DFT results

the Pt(111)/wz-Al0.67Sc0.33N(0001)/Pt(111) heterostructure under short-circuit conditions (8 cation planes thick, ordered alloy with zigzag chains of the rarer cation, fcc Pt strained to fit the film, abrupt single-domain model, with 1/3 N added for each outermost cation at its top interface, polarized away from the top interface) was studied in r2SCAN+rVV10 (remark: not checked against measurements), where its polarisation along the film normal at mid-thickness as a proportion of its bulk value equals 100 %.

a ferroelectric Pca2_1 Hf0.5Zr0.5O2(001) film sandwiched between W(110) electrodes under short-circuit conditions (8 cation planes thick, ordered alloy, bcc W strained to fit the film, abrupt single-domain model, polarization counted from cubic fluorite, with 1 O removed for each outermost cation at its top interface, polarized away from the top interface) was studied in r2SCAN+rVV10 (remark: not checked against measurements), where its polarisation along the film normal at mid-thickness as a proportion of its bulk value equals 110 %.

a short-circuited thin-film capacitor of (001)-oriented P4mm BaTiO3 contacted by the RuO2 planes of two SrRuO3(001) electrodes (17 cation planes thick, ending in BaO, cubic perovskite SrRuO3 strained to fit the film, abrupt single-domain model, with La in place of all the outermost cations at its top interface, polarized away from the top interface) was studied in r2SCAN+rVV10 (remark: not checked against measurements; a band edge is near the Fermi level in r2SCAN+rVV10, so carriers may spill into the film), where its polarisation along the film normal at mid-thickness as a proportion of its bulk value equals 92 %.

the Al(111)/wz-Al0.67Sc0.33N(0001)/Al(111) heterostructure under short-circuit conditions (8 cation planes thick, ordered alloy with zigzag chains of the rarer cation, fcc Al strained to fit the film, abrupt single-domain model, with 1 N added for each outermost cation at its top interface, polarized toward the top interface) was studied in r2SCAN+rVV10 (remark: not checked against measurements; an electrode reconstructed; a band edge is near the Fermi level in r2SCAN+rVV10, so carriers may spill into the film), where its polarisation along the film normal at mid-thickness as a proportion of its bulk value equals 96 %.

Within r2SCAN+rVV10, a shorted capacitor of tetragonal (P4mm) PbTiO3 (001) between TiN(001) electrodes (17 cation planes thick, ending in TiO2, rock-salt TiN strained to fit the film, abrupt single-domain model) (remark: not checked against measurements; the electrode is strained by up to 8.1%; carriers spilled into the film in r2SCAN+rVV10, so barriers and fields reflect a pinned band edge, not the interface) is found to have a polarisation along the film normal at mid-thickness as a proportion of its bulk value of 87 %.

Within r2SCAN+rVV10, a ferroelectric Pca2_1 Hf0.5Zr0.5O2(001) film sandwiched between Mo(110) electrodes under short-circuit conditions (8 cation planes thick, ordered alloy, bcc Mo strained to fit the film, abrupt single-domain model, polarization counted from cubic fluorite, with 1/2 F added for each outermost cation at its top interface, polarized away from the top interface) (remark: not checked against measurements) is found to have a polarisation along the film normal at mid-thickness as a proportion of its bulk value of 104 %.

Within r2SCAN+rVV10, a polar tetragonal (P4mm) BaTiO3(001) slab between the (001) faces of two short-circuited platinum electrodes (17 cation planes thick, ending in TiO2, fcc Pt strained to fit the film, abrupt single-domain model) (remark: not checked against measurements; carriers spilled into the film in r2SCAN+rVV10, so barriers and fields reflect a pinned band edge, not the interface) is found to have a polarisation along the film normal at mid-thickness as a proportion of its bulk value of 76 %.

a shorted capacitor of polar (Pca21) Hf0.5Zr0.5O2 (111) between Ru(0001) electrodes (4 cation planes thick, ordered alloy, hcp Ru strained to fit the film, abrupt single-domain model, polarization counted from cubic fluorite) was studied in r2SCAN+rVV10 (remark: not checked against measurements; rough, as the film has no bulk-like middle), where its polarisation along the film normal at mid-thickness as a proportion of its bulk value equals 114 %.

Within r2SCAN+rVV10, a short-circuited thin-film capacitor of (001)-oriented P4mm KNbO3 contacted by the SrO planes of two SrMoO3(001) electrodes (17 cation planes thick, ending in NbO2, cubic perovskite SrMoO3 strained to fit the film, abrupt single-domain model) (remark: not checked against measurements; carriers spilled into the film in r2SCAN+rVV10, so barriers and fields reflect a pinned band edge, not the interface) is found to have a polarisation along the film normal at mid-thickness as a proportion of its bulk value of 28 %.

Within r2SCAN+rVV10, the Pt(111)/wz-AlN(0001)/Pt(111) heterostructure under short-circuit conditions (8 cation planes thick, fcc Pt strained to fit the film, abrupt single-domain model) (remark: not checked against measurements; an electrode reconstructed) is found to have a polarisation along the film normal at mid-thickness as a proportion of its bulk value of 100 %.

Within r2SCAN+rVV10, a shorted capacitor of tetragonal (P4mm) BaTiO3 (001) between Ni-ended NiAl(001) electrodes (16 cation planes thick, ending in TiO2 below and BaO above, CsCl-type NiAl strained to fit the film, abrupt single-domain model, polarized toward the top interface) (remark: not checked against measurements; a band edge is near the Fermi level in r2SCAN+rVV10, so carriers may spill into the film) is found to have a polarisation along the film normal at mid-thickness as a proportion of its bulk value of 99 %.

a shorted capacitor of polar (Pca21) Hf0.5Zr0.5O2 (111) between Ni(111) electrodes (6 cation planes thick, ordered alloy, fcc Ni strained to fit the film, abrupt single-domain model, polarization counted from cubic fluorite) was studied in r2SCAN+rVV10 (remark: not checked against measurements), where its polarisation along the film normal at mid-thickness as a proportion of its bulk value equals 103 %.